At the r2SCAN+rVV10 level, MoO2Cl2 adsorbed on Si(111), with one H on each top Si atom (coverage 0.87 per nm², reacted: split into MoOCl2 (on H and Si) and O (on Si), 1 Mo-O bond opened) (remark: not checked against measurements; other products may be lower) shows a reactive adsorption energy from the gas (negative if exothermic) of -0.43 eV.

According to r2SCAN+rVV10, a surface Co atom (bonded to 5 Si, and to O of the adsorbate; 0.5 Å below the adsorbate-free surface's top heavy atom) beside reacted O3 (split into 2 × O (on Si) and O (on Co and Si)) on clean CoSi2(111) surface with Si–Co–Si trilayer termination (coverage 0.91 per nm²) (remark: other products may be lower) has a smallest bonded Co–Si distance of 2.24 Å, a largest bonded Co–Si distance of 2.36 Å and a substrate–adsorbate bond distance d(Co–O) of 1.99 Å.

According to binary-encounter-Bethe (BEB) theory on Hartree-Fock orbitals with an ωB97M-V threshold, gaseous AlH2(CF3) (name: dihydrido(trifluoromethyl)aluminium) (remark: not checked against measurements) has a total ionization cross section at an incident electron energy of 100 eV of 7.82 Å², a total ionization cross section at an incident electron energy of 200 eV of 6.72 Å², a total ionization cross section at an incident electron energy of 500 eV of 4.25 Å² and a total ionization cross section at an incident electron energy of 1000 eV of 2.66 Å².

At the HSE06 on r2SCAN geometries level, an O atom (bonded to 4 In; 3.24 Å from the defect) at an O vacancy holding two H (charge 0; as two H on metals; the missing O was bonded to 1 In, 1 Ga and 1 Zn; nearest metals Zn at 2.6 Å, In at 2.6 Å, Ga at 2.7 Å, Zn at 2.9 Å and Zn at 3.2 Å) in low-density amorphous InGaZnO4 (5.53 g/cm³) (remark: such values missed their lab check; a learned potential made the glass) shows a ¹⁷O quadrupole coupling constant (C_Q) of 2.84 MHz.

At the scalar-relativistic PBE0 level, a single gas-phase pair of neutral Lu and Os atoms (lowest electronic state found, head-on collision, by centre-of-mass energy) (remark: not checked against measurements) shows a classical turning point at 300 eV of 0.972 Å, a classical turning point at 1000 eV of 0.753 Å and a classical turning point at 3000 eV of 0.575 Å.

At the ωB97M-V//ωB97X-D3(BJ) level, gaseous GaMeCl (name: chloro(methyl)gallium) shows a weight of Ga-centered 4s orbitals in the relaxed anion's excess-electron orbital of 33 %, a weight of Ga-centered 4p orbitals in the relaxed anion's excess-electron orbital of 26 %, a weight of C-centered 2p orbitals in the relaxed anion's excess-electron orbital of 21 %, a weight of Cl-centered 3p orbitals in the relaxed anion's excess-electron orbital of 8 %, a weight of the relaxed anion's excess-electron orbital outside the span of the occupied free-atom shells of 6 % and a root-mean-square radius of the excess electron's orbital at the optimized anion geometry of 2.1 Å.

According to HISS, a N3≡Ga• dangling bond near the SiO2/GaN polar-face interfaces (0.7 Å into the GaN from interface 1, the Ga face, (0001), of GaN against SiO2, total charge 0, reaction: Ga• + H2O → Ga-OH + H) (remark: one path at one site in one model; the dangling bond's spin starts on another atom; the released atom ends up bonded, not free; not checked against measurements) has an E_IS − E(DB⁰) − E(H2O, gas) of -1.45 eV.

According to ωB97M-V//PBE0-D3(BJ), the gas-phase reaction InH3(SMe2) → InH3 + Me2S (remark: this method missed its lab check) has a BDE_298 of 64.2 kJ/mol, a free energy change ΔG for the reaction at 298 K, 1 bar of 26 kJ/mol, a free energy change ΔG for the reaction at 500 K, 1 bar of -1 kJ/mol and a free energy change ΔG for the reaction at 700 K, 1 bar of -27 kJ/mol.

According to r2SCAN, a cadmium-for-silicon substitution in 4H-silicon carbide (on the hexagonal site of Si, net spin 3 μB at charge +1 and 2 μB at charge 0) (remark: such energies were too low in their lab check) has a vertical emission energy for radiative electron capture at charge state +1 of 2.16 eV and a vertical optical transition energy for hole ionization at q = +1 of 0.44 eV.

At the r2SCAN-D4//ωB97X-D3(BJ) level, the gas-phase ion-pair formation e⁻ + TaCl5(py) → TaCl4(py)⁺ + Cl⁻ + e⁻ (py: pyridine) (remark: not checked against measurements) shows an E_th (thermochemical, 0 K) of 6.58 eV.

According to PBEsol, the band of the bend of OH bonded to two Hf (the lower in wavenumber of 2 such; one mode per cell) at the reacting site before the step O-H* + SiMe3Cl → O-SiMe3* + HCl on hydroxylated m-HfO2(-111) (2.3 terminal OH and 2.3 μ-OH per nm²) (1.3 nm² cell) (remark: not checked against measurements; rough, from few k-points) has an IR intensity per cell summed over both in-plane directions of 150 km/mol.

At the ωB97X-D3(BJ) level, the gas-phase ligand exchange Al(C2H5)3 + BH3 → AlH(C2H5)2 + BH2CH2CH3 shows a reacting Al-C bond length in reactant 1 of 1.96 Å, an Al-C Mayer BO (reacting bond, reactant 1) of 1.03, a Hirshfeld charge of Al in the first reactant of 0.57 e, a B–H bond length (reacting bond, second reactant) of 1.20 Å, a MBO(B–H) for the reacting bond in the second reactant of 0.98 and a B Hirshfeld charge (reactant 2) of 0.18 e.

At the transition-state theory on HSE06-D3(BJ)//r2SCAN+rVV10 level, the reaction OH* + pyrrole → NC4H4* + H2O on amorphous SiO2 with 4.1 OH per nm² (1.45 nm² cell, gas at 10 Pa) (remark: r2SCAN+rVV10 missed its lab check on sticking probabilities; an approximate top, which may be no true saddle; one patch of a glass that a learned potential made; the adsorbed and transition states count from slightly different forms of the surface; the slab has a lower form) shows an Arrhenius activation energy referenced to the adsorbed state at 250 °C of 1.67 eV and a log10(k/s⁻¹) from the adsorbed state at 250 °C of -4.4.

According to HSE06, host O atom near the interface of a-HfO2 on a-InGaZn4O7 (3.7 Å into the amorphous HfO2 from interface 1, total charge +1, reaction: O-H → H on another O, sought towards the channel's middle) (remark: one path at one site in one model; may include a change elsewhere in the stack; not checked against measurements) has an E_TS − E_IS of 0.66 eV, a barrier height for the reverse reaction of 0.23 eV and an energy of the final state relative to the initial state of 0.43 eV.

At the CCSD(T)//ωB97X-D3(BJ) level, the gas-phase ion-pair formation e⁻ + GeH2FCl → GeH2F⁺ + Cl⁻ + e⁻ (remark: not checked against measurements) shows an E_th (thermochemical, 0 K) of 8.92 eV.

According to RPBE, one Ir adatom on Ir(111) with substitutional Ti at x = 0.25 in the first atomic layer (remark: the same calculation in r2SCAN+rVV10 missed its lab check on metal adatoms; the added element's arrangement is assumed) has an E_b of the adatom relative to the free atom (negative = bound) of -5.342 eV.

According to rev-vdW-DF2//r2SCAN+rVV10, the ligand transfer F* + Sn(acac)2 → acac* + SnF(acac), which hands acac to a top Si atom (originally bonded to 3 N and 1 F) on β-Si3N4(0001) with 6.0 F and 6.0 NH per nm² (1.50 nm² cell) (remark: r2SCAN+rVV10 missed its lab check on barriers; a lower path may exist) has an activation barrier relative to the adsorbed state of 2.01 eV, a transition state energy with respect to the separated reactants of 1.42 eV, a backward barrier from the adsorbed product state of 1.55 eV and an overall activation energy with desorption included, taken as the largest climb from any state to a later one of 2.01 eV.

At the PBE0-D3(BJ) level, the gas-phase reaction NiCp2 + H2O → NiCp(OH) + CpH shows a magnitude of the imaginary frequency at the transition state of 887 cm^-1, a TS O-H bond distance (cleaving bond) of 1.366 Å, a TS Ni-C bond distance (cleaving bond) of 3.162 Å, a TS C-H bond distance (bond being made) of 1.277 Å and a TS Ni-O bond distance (bond being made) of 1.890 Å.

According to LAK on r2SCAN geometries, an In atom (bonded to 6 O; 3.59 Å from the defect) at interstitial H (charge -1; as a hydroxyl; nearest metals Ga at 2.4 Å, Zn at 2.7 Å, Ga at 2.8 Å, Zn at 2.8 Å and Zn at 3.0 Å) in amorphous In-Ga-Zn oxide (In:Ga:Zn = 3:1:1) (remark: such values missed their lab check, which had only other elements; a learned potential made the glass; it may ionize in a larger cell; metals trap two of the electrons, and in HSE06 such forms are almost never as stable as charge +1; includes a lasting rearrangement of the glass; the sign means little, as η is near 1) has a ¹¹⁵In quadrupolar coupling constant C_Q of -165 MHz.

According to PBEsol on r2SCAN+rVV10 geometries, the 180° DW on (10-10) in wurtzite-type Zn0.667Mg0.333O (the zigzag inversion boundary IDB*, one random arrangement of 216 sites) (remark: not checked against measurements) has a domain-wall energy of 153 mJ/m² and a mean barrier for sideways motion of the flat domain wall by one step of 208 mJ/m².

According to r2SCAN+rVV10//rev-vdW-DF2, the dissociation of adsorbed CH2NH2 into adsorbed CH2NH and H on Mo(321) (remark: not checked against measurements) has an energy change of the surface reaction, each species adsorbed on its own of -0.87 eV.

According to transition-state theory on optB88-vdW//r2SCAN+rVV10, bis(ethylcyclopentadienyl)ruthenium adsorbed on amorphous Si2N2O with 1.7 NH2, 3.4 OH and 3.4 NH per nm² (1.18 nm² cell) (remark: not checked against measurements; one patch of a glass that a learned potential made; the slab has a lower form) has an Arrhenius activation energy for molecular desorption (250 °C) of 1.02 eV, a decadic logarithm of the molecular desorption rate constant in s⁻¹ at 150 °C of 5.3, a decadic logarithm of the molecular desorption rate constant in s⁻¹ at 250 °C of 7.6, a decadic logarithm of the molecular desorption rate constant in s⁻¹ at 350 °C of 9.2 and a decadic logarithm of the molecular desorption rate constant in s⁻¹ at 450 °C of 10.3.

According to a collision-limit estimate on ωB97M-V//PBE0-D3(BJ), the gas-phase reaction Zr(CF3)Cl3 → ZrCl3 + CF3 (remark: not checked against measurements) has an upper bound on log10(k∞/s⁻¹) at 200 °C of -11.2, an upper bound on log10(k∞/s⁻¹) at 300 °C of -6.0 and an upper bound on log10(k∞/s⁻¹) at 400 °C of -2.3.

At the r2SCAN+rVV10 on rev-vdW-DF2 geometries level, an ordered monolayer of the alcohol C4H10O (R-OH → RO* + ½ H2, R = butyl) on bare W(110) (4.72 molecules per nm², 1 per cell) (remark: this kind of calculation missed its lab check; such changes were mostly too negative) shows an overlayer-induced change in work function ΔW of -2.58 eV.